Simulation summary

Calculations on a N self-interstitial complexed with substitutional Ga on the Al site in wurtzite AlN (space group P6₃mc, No. 186) (charge +2, spin 1/2, about C1 symmetry, nucleus: N with 1 N at 1.18 Å and 2 Al at 1.95 to 2.00 Å, part of the defect, 1.18 Å from the atom with the most spin) with r2SCAN on HSE06 geometries yield a quadrupolar coupling constant C_Q for nitrogen-14 of 4.22 MHz and a site spin magnetisation (Voronoi-cell integration) of 0.257 electrons.